When SnGeO4 (P-421m) is calculated with SCAN (remark: doubtful: it includes the strain energy of another functional's geometry), the enthalpy of formation is -1.84 eV/atom.
We ran DFT-LDA on ordered Ta₀.₅Nb₀.₅N (Pmm2, orthorhombic) ((4+4) SL) (remark: doubtful: it includes the strain energy of another functional's geometry) and found that its enthalpy of formation is -1.75 eV/atom.
When trimagnesium diarsenide (Pn-3m, cubic) is calculated with PBE+D3(BJ) (remark: doubtful: it includes the strain energy of another functional's geometry), the enthalpy of formation is -0.43 eV/atom. In experiments on Mg3As2 (cubic, Ia-3), the formation enthalpy is -421 kJ/mol.
We ran PET-MAD-S 1.6 (machine-learned potential) on ordered CdS₀.₅Te₀.₂₅Se₀.₂₅ (Pm, monoclinic) ((1+1) SL) and found that its enthalpy of formation is -0.72 eV/atom.
We ran GGA-PBE on ordered Sn₀.₅Ge₀.₅ (R-3m, rhombohedral) and found that its enthalpy of formation is 0.10 eV/atom.
We ran SevenNet-l3i5 (machine-learned potential) on ordered ScTa₀.₅Nb₀.₅Ru₂ (P4/mmm, tetragonal) ((1+1) SL) and found that its enthalpy of formation is -0.58 eV/atom.
When ordered CdS₀.₇₅Se₀.₂₅ (Amm2, orthorhombic) is calculated with GGA-PBE, the enthalpy of formation is -0.63 eV/atom.
We ran MACE-MPA-0 (machine-learned potential) on Mn3Sn (P63/mmc) and found that its enthalpy of formation is 0.09 eV/atom.
When a two-dimensional crystal of dibismuth triselenide is calculated with PET-OMat-S+D3(BJ) (machine-learned potential), the enthalpy of formation is -0.33 eV/atom.
When ordered Ba₀.₅Ca₀.₅Al₂PbSi (P3m1, trigonal) ((1+1) SL) is calculated with GGA-PBE, the enthalpy of formation is -0.14 eV/atom.
We ran DFT-LDA on ordered ScTa₀.₅Nb₀.₅O₄ (P-1, triclinic) ((2+2) SL) and found that its enthalpy of formation is -3.54 eV/atom.
We ran r2SCAN meta-GGA on CoFeMnNi₂ (Pm, monoclinic) ((1+1) SL) (remark: doubtful: it includes the strain energy of another functional's geometry) and found that its enthalpy of formation is -0.03 eV/atom.
When TaNbW2S4Se4 (Pm) (1 + 1 superlattice) is calculated with r2SCAN+D3(BJ), the enthalpy of formation is -0.94 eV/atom.
When CPbSiSn (Pm, monoclinic) ((2+2) SL) is calculated with PET-OMAD-S (machine-learned potential), the enthalpy of formation is 0.87 eV/atom.
When PdPtSi (I-4m2, tetragonal) is calculated with DFT-LDA, the enthalpy of formation is -0.72 eV/atom.
We ran MACE-MPA-0 (machine-learned potential) on epsilon-trinickel nitride and found that its enthalpy of formation is 0.00 eV/atom.
We ran GGA-PBEsol on Pd2Ni2SeSTe2 (P3m1) (2 + 2 superlattice) and found that its enthalpy of formation is -0.20 eV/atom.
When Co₃GeSi (P-6m2, hexagonal) ((3+3) SL) is calculated with GGA-PBEsol, the enthalpy of formation is -0.27 eV/atom.
We ran MACE-MPA-0 (machine-learned potential) on C₂HfMoN₂Zr₂ (Cm, monoclinic) ((1+1) SL) and found that its enthalpy of formation is -0.76 eV/atom.
When D019 GaTi₃ is calculated with DFT-LDA (remark: doubtful: it includes the strain energy of another functional's geometry), the enthalpy of formation is -0.38 eV/atom.
When NbWSe2S2 (P-6m2) (2 + 2 superlattice) is calculated with PBE+D3(BJ), the enthalpy of formation is -0.88 eV/atom.
We ran r2SCAN meta-GGA on As₂BiCo₂Pd₂Sb (Pmm2, orthorhombic) ((1+1) SL) and found that its enthalpy of formation is -0.11 eV/atom.
We ran PET-OMAD-S (machine-learned potential) on HfMoCN (P3m1) (3 + 3 superlattice) and found that its enthalpy of formation is -0.59 eV/atom.
We ran PET-OMat-S (machine-learned potential) on manganese monoarsenide (Pnma, orthorhombic) and found that its enthalpy of formation is -0.29 eV/atom. Experiment gives MnAs (kaneite, P63/mmc) a formation enthalpy of -57.3 kJ/mol (single crystal, 298.15 K).
When SrTiO3 (P4mm) is calculated with MACE-MPA-0 (machine-learned potential), the enthalpy of formation is -3.30 eV/atom. When SrTiO3 (Pm-3m) is measured, the formation enthalpy is -398.9 kcal/mol, or -3.46 eV/atom.
We ran MACE-MPA-0 (machine-learned potential) on cubic AlLaO₃ and found that its enthalpy of formation is -3.46 eV/atom. When La2Al2O6 (R-3c) is measured, the formation enthalpy is -3588 kJ/mol (298 K).
When ordered Cd₀.₇₅Hg₀.₂₅Se₀.₂₅S₀.₂₅Te₀.₅ (P3m1, trigonal) ((1+1) SL) is calculated with GGA-PBEsol, the enthalpy of formation is -0.38 eV/atom.
We ran GGA-PBEsol on AlN₂Y (P3m1, trigonal) and found that its enthalpy of formation is -1.29 eV/atom.
We ran GGA-PBEsol on N₂TaV (Imm2, orthorhombic) and found that its enthalpy of formation is -1.31 eV/atom.
When ordered In₀.₅Al₀.₅P₀.₅Sb₀.₅ (P3m1, trigonal) is calculated with GGA-PBEsol (remark: doubtful: it includes the strain energy of another functional's geometry), the enthalpy of formation is -0.11 eV/atom.
When CoFeNiPt (Pmmm, orthorhombic) is calculated with GGA-PBE (remark: doubtful: it includes the strain energy of another functional's geometry), the enthalpy of formation is -0.14 eV/atom.
We ran PBE+D3(BJ) on a two-dimensional crystal of MoSeTe and found that its enthalpy of formation is -0.33 eV/atom.